{"formula": "amorphous multicomponent oxide with In, Ga and Zn cations in a mole ratio of 5:1:3", "case": "O atom (neighbours Ga at 1.89 Å (which has 5 O), Zn at 2.06 Å (5 O), In at 2.10 Å (6 O), In at 2.12 Å (5 O)), defect-free, quenched sample 3, 1 eV broadening, energy scale calibrated to ZnO's measured peak", "xc": "r2SCAN with a full core hole", "remark": "not checked against measurements; a learned potential made the glass", "absolute height of the 1st of 4 peaks in the oxygen K-edge absorption spectrum [Mb]": 1.16, "O K-edge absorption cross section at the 2nd of 4 peaks [Mb]": 0.60, "peak absorption cross section σ_peak at the oxygen K edge (3rd peak out of 4) [Mb]": 0.60, "O K-edge absorption cross section at the 4th of 4 peaks [Mb]": 0.59}
{"formula": "gaseous BCl(NEt2)", "case": "name: chloro(diethylamido)boron", "xc": "ωB97X-D3(BJ)", "E_ZPE [eV]": 3.954}
{"formula": "reduced-density amorphous InGaZnO4 (ρ = 5.53 g cm⁻³)", "case": "O atom (bonded to 2 In and 2 Zn; 2.74 Å from the defect) at an O vacancy (charge 0; the missing O was bonded to 2 Ga and 3 Zn; nearest metals Zn at 1.7 Å, Ga at 1.7 Å, Ga at 2.3 Å, Zn at 2.4 Å and Zn at 2.5 Å)", "xc": "r²SCAN", "remark": "not checked against measurements; a learned potential made the glass; with the core hole its sign may differ", "O 1s XPS binding energy shift (initial-state approximation) referenced to the mean of all O sites in the defect-free film [eV]": 0.50, "initial-state O 1s core-level shift (CLS) from the same atom's binding energy in the pristine structure [eV]": 0.32}
{"formula": "Ru(CH2CHCHCH2)(CO)3* dissociation to Ru(CH2CHCHCH)(CO)3* + H* at the (0001) surface of ruthenium", "xc": "harmonic transition-state theory on optB88-vdW//rev-vdW-DF2", "remark": "the same calculation in rev-vdW-DF2 missed its lab check on barriers", "log10 k_f(200 °C) in s⁻¹": 10.7, "log10 k_f(300 °C) in s⁻¹": 11.1, "log10 k_f(400 °C) in s⁻¹": 11.4, "common logarithm of the rate constant of the back reaction in s⁻¹ per site, at 300 °C and unit coverages": 7.7, "reactive sticking coefficient at 300 °C (log10)": 0.0}
{"formula": "bare W(110) slab", "case": "reaction Hf(NEtMe)4 → C12H31HfN4* + H* (by C-H scission; Hf(NEtMe)4 = tetrakis(ethylmethylamido)hafnium) at a full inhibitor layer of aniline (bound by aniline → C6H6N* + ½ H2; 2.0 per nm²), less one molecule per cell,, 1.48 nm² cell, gas at 10 Pa", "xc": "transition-state theory on r2SCAN+rVV10", "remark": "not checked against measurements; an unconfirmed saddle; assumes that the H is carried off; with estimated vibrations", "log10 of the net rate per site in s⁻¹ at 150 °C, ignoring competing reactions": 4.1, "log10 of the net rate per site in s⁻¹ at 250 °C, ignoring competing reactions": 4.1, "log10 of the net rate per site in s⁻¹ at 350 °C, ignoring competing reactions": 4.0}
{"formula": "bare W(110) versus β-Si3N4(0001) with 6.0 OH and 6.0 NH per nm²", "case": "initial uptake of tetrakis(dimethylamido)hafnium after the inhibitor 3-hexyne (100 Pa; a full layer wherever it stays), precursor at 10 Pa", "xc": "transition-state theory on optB88-vdW//r2SCAN+rVV10 (no better than guessing on published processes)", "remark": "r2SCAN+rVV10 missed its lab check on sticking probabilities; first steps on ideal surfaces, not a film's selectivity; the slab has a lower form; this approach missed its lab check on selectivity; uptake on W(110) is rough", "base-10 logarithm of the W(110)-to-hydroxylated-Si3N4 uptake rate ratio at 150 °C": -20.1, "base-10 logarithm of the W(110)-to-hydroxylated-Si3N4 uptake rate ratio at 250 °C": -18.3, "base-10 logarithm of the W(110)-to-hydroxylated-Si3N4 uptake rate ratio at 350 °C": -17.1}
{"formula": "amorphous In-Ga-Zn oxide (In:Ga:Zn = 3:1:2)", "case": "16 non-hydroxyl O atoms (those within 4 Å of the defect) at an O vacancy holding two H (charge +2; as one H on metal and a hydroxyl; the missing O was bonded to 2 In, 1 Ga and 1 Zn; nearest metals In at 2.0 Å, In at 2.2 Å, Ga at 2.2 Å, Zn at 2.9 Å and Ga at 3.4 Å)", "xc": "r²SCAN", "remark": "not checked against measurements; a learned potential made the glass; without the cell's charged background, about 0.2 eV higher per unit of positive charge", "mean initial-state chemical shift in O 1s binding energy with respect to the same sites in the defect-free host [eV]": 0.19}
{"formula": "single gas-phase pair of neutral B and Te atoms", "case": "lowest electronic state found, relative to the separate atoms", "xc": "scalar-relativistic r2SCAN", "remark": "not checked against measurements", "potential energy of interaction with the atoms 0.15 Å apart [eV]": 8597.2, "potential energy of interaction with the atoms 0.2 Å apart [eV]": 5049.1, "potential energy of interaction with the atoms 0.25 Å apart [eV]": 3164.5, "potential energy of interaction with the atoms 0.3 Å apart [eV]": 2083.9, "potential energy of interaction with the atoms 0.35 Å apart [eV]": 1442.1, "potential energy of interaction with the atoms 0.4 Å apart [eV]": 1041.5}
{"formula": "gaseous SiMe3(OMe)", "case": "name: methoxytrimethylsilane", "xc": "binary-encounter-Bethe (BEB) theory on Hartree-Fock orbitals with an ωB97M-V threshold", "remark": "not checked against measurements", "total ionisation cross section σ_ion for 70 eV electrons [Å²]": 15.8, "total ionisation cross section σ_ion for 100 eV electrons [Å²]": 15.5, "total ionisation cross section σ_ion for 200 eV electrons [Å²]": 12.3, "total ionisation cross section σ_ion for 500 eV electrons [Å²]": 7.25, "total ionisation cross section σ_ion for 1000 eV electrons [Å²]": 4.39}
{"formula": "amorphous multicomponent oxide with In, Ga and Zn cations in a mole ratio of 3:1:1", "case": "11 O atoms (those within 4 Å of the defect) at interstitial H (charge -1; as H on metal; nearest metals Zn at 1.7 Å, In at 1.9 Å, Zn at 2.5 Å, Ga at 3.0 Å and In at 3.1 Å)", "xc": "r²SCAN", "remark": "not checked against measurements; a learned potential made the glass; usually not the lowest form at this charge; without the cell's charged background, about 0.2 eV higher per unit of positive charge", "mean initial-state chemical shift in O 1s binding energy with respect to the same sites in the defect-free host [eV]": -0.22}
{"formula": "gamma-InSe", "sg": "R3m", "case": "Sn on Se's site, on the 3a site with 3 In neighbours at a mean 2.65 Å", "xc": "HSE", "d_NN(Sn–In) at q = 0 [Å]": 2.73, "displacement of Sn from the lattice site in charge state 0 [Å]": 0.08, "d_NN(Sn–In) at q = -1 [Å]": 2.75, "displacement of Sn from the lattice site in charge state -1 [Å]": 0.42, "d_NN(Sn–In) at q = -2 [Å]": 2.77, "displacement of Sn from the lattice site in charge state -2 [Å]": 0.66}
{"formula": "a-InZnO (In:Zn = 1:5)", "case": "O atom (bonded to 4 Zn; 2.85 Å from the defect) at an O vacancy holding two H (charge 0; as two H on metals; the missing O was bonded to 1 In and 3 Zn; nearest metals Zn at 2.0 Å, Zn at 2.1 Å, In at 2.4 Å, Zn at 2.6 Å and Zn at 2.6 Å)", "xc": "LAK on r2SCAN geometries", "remark": "such values missed their lab check; a learned potential made the glass", "¹⁷O quadrupolar coupling constant C_Q [MHz]": 1.62}